DFT results

the (112) Au₂In₂La surface [I4/mmm] (Au termination above LaIn₂) was studied in r²SCAN, where its work function equals 3.77 eV.
the (103) FeO₇RhSr₃ surface [I4mm] (FeO termination above O) was studied in r²SCAN, where its work function equals 4.75 eV.
Within r²SCAN, the (112̄0) hexagonal OZr surface (2 O termination above O) is found to have a work function of 3.53 eV.
the (112̄0) Ba₅Mg₁₈Si₁₃ surface [P6̄2m] (Ba termination above 2 Mg, 2 Si, 2 Si and 2 Mg) was studied in r²SCAN, where its work function equals 2.43 eV.
Within r²SCAN, the (011) As₂BiMnO₈ surface [Imm2] (Mn termination above 2 O) is found to have a work function of 6.87 eV.
the (100) PtRh₂Zr surface [P4/mmm] (RhPt termination above ZrRh) was studied in r²SCAN, where its work function equals 4.79 eV.
Within r²SCAN, the (10-10) surface of CaNiAl9 [P63/mmc] (ending in 2 Ca over Al) is found to have a work function of 3.01 eV.
The (10-11) surface of La5Bi3 [P63/mcm] (ending in 2 La over Bi) was studied in r²SCAN+rVV10, where its work function equals 2.80 eV.
The (100) surface of RuRh4Al5 [P4/mmm] (ending in RuRh4 over 5 Al) was studied in r²SCAN, where its work function equals 4.17 eV.
Within r²SCAN, the (112̄0) Cu₉La₂Mn₃P₇ surface [P6̄] (Mn (out of MnCu) termination above P) is found to have a work function of 3.62 eV.
the (100) Dy₄MgRh surface [F4̄3m] (Dy termination above 2 Mg) was studied in r²SCAN, where its work function equals 3.42 eV.
the (010) Ni₄SiY surface [Cmmm] (Ni termination above 2 Ni) was studied in r²SCAN, where its work function equals 4.87 eV.
the (001) Bi₆CaLa surface [P4/mmm] (2 Bi termination above LaBi) was studied in r²SCAN+rVV10, where its work function equals 4.45 eV.
the (100) Ba₃GaO surface [Pnma] (Ba termination above BaGaO) was studied in r²SCAN+rVV10, where its work function equals 2.14 eV.
the (111) NaCl-type SbSn surface (Sb termination above Sn) was studied in r²SCAN+rVV10, where its work function equals 5.08 eV.
the (110) A15 GeV₃ surface (Ge termination above V) was studied in r²SCAN, where its work function equals 4.86 eV.
Within r²SCAN, the (101) surface of SrRuO3 [I4/mcm] (ending in half a plane of Ru over O) is found to have a work function of 3.93 eV. In experiments on SrRuO3 (perovskite, Pnma), the work function is 5.2 eV.
Within r²SCAN, the (110) ordered Ba₀.₂₅Sr₀.₅Ca₀.₂₅ surface [Fm3̄m] (BaSr₂Ca termination above BaSr₂Ca) is found to have a work function of 2.60 eV.
The (0001) surface of Zr5NiSb3 [P63/mcm] (ending in half a plane of Zr2Ni over Zr3Sb3) was studied in r²SCAN, where its work function equals 3.31 eV.
Within r²SCAN, the (111) Co₄MgTi surface [F4̄3m] (half a layer of Mg termination above 3 Co) is found to have a work function of 3.72 eV.
Within r²SCAN, the (100) surface of Li23Sr6 [Fm-3m] (ending in half a plane of Li over Li3Sr4) is found to have a work function of 2.86 eV.
Within r²SCAN, the (110) surface of Ti2NbSi6 [C222] (ending in Ti over 2 Si) is found to have a work function of 3.33 eV.
Within r²SCAN, the (10-11) surface of Pt2Sn3 [P63/mmc] (ending in 2 Sn over Pt) is found to have a work function of 4.51 eV.
The (001) surface of CrB [Cmcm] (ending in CrB over CrB) was studied in r²SCAN, where its work function equals 4.73 eV. Experiment gives CrB (Cmcm) a work function of 3.03 eV (298 K).
Within r²SCAN, the (112) ordered SrAu₂Ge₁.₅Si₀.₅ surface [P4̄m2] (AuGe termination above Sr₂Au₂GeSi) is found to have a work function of 3.88 eV.
the (001) N₂ScTi surface [P4/mmm] (ScN termination above TiN) was studied in r²SCAN, where its work function equals 1.97 eV.
Within r²SCAN+rVV10, the (101̄1) Bi₃Sr₅ surface [P6₃/mcm] (Sr termination above Bi) is found to have a work function of 2.76 eV.
The (112) surface of AgCuZnSnTe4 [I-4] (ending in Te over Te and 2 Te) was studied in r²SCAN+rVV10, where its work function equals 5.75 eV.
The (101) surface of LaMn4Al8 [I4/mmm] (ending in Al over Al and Mn2Al2) was studied in r²SCAN, where its work function equals 4.40 eV.
Within r²SCAN, the (10-11) surface of ScAuSi [P-6m2] (ending in half a plane of Au over Si) is found to have a work function of 3.69 eV.
the (110) B₁₂Y surface [Fm3̄m] (5 B termination above 5 B) was studied in r²SCAN, where its work function equals 5.36 eV. Measurements on B12Y (Fm-3m) find a work function of 4.59 eV (298 K).
the (110) In₂NSr₆ surface [Fm3̄m] (2 Sr termination above Sr₂In₂N) was studied in r²SCAN, where its work function equals 2.89 eV.